DFT results

## orthorhombic N4Ti5Zr3 (#44)
SG4 results
ΔEf: -1.36 eV per atom

## tetragonal Ba2OP2Sr2 (#139), -1% equibiaxial strain in (001)
evGW0@r2SCAN results
calculated Eg^dir: 1.393 eV

## As2S2Te (R3m)
rVV10 results
lowest zone-centre optic mode frequency (negative when imaginary): -63.26 cm-1

## TiAs (P-6m2), -3% biaxial strain in the (0001) plane
HSE06 results
density of states N(E) averaged over approximately EF ± 0.2 eV: 0.205 states/eV per atom
degree of spin polarisation around EF: 10.76 %
largest single-site spin moment (m_max): 0.681 μB
strain-induced change in total energy: 20.88 meV atom⁻¹
mean in-plane stress (negative in compression): -6.754 GPa

## tetragonal BrCdCl2Cs (#123)
PBEsol results
remark: doubtful
static k value: 14.5

## rhombohedral As3Ga4InN2 (#160)
SevenNet-0 (machine-learned potential) results
remark: without LO-TO splitting
highest optical phonon frequency at Γ: 530 cm-1

## tetragonal Cu2NiW (#99)
LDA results
ΔEf: 0.09 eV per atom

## tetragonal CaSr2 (#139)
HSE06 results
remark: doubtful: it includes the strain energy of another functional's geometry
ΔEf: 0.03 eV per atom